DFT results

[DFT (PBEsol)] Mo3WRu10Cu2 in Imm2: calculated VBM–CBM gap = 0.00 eV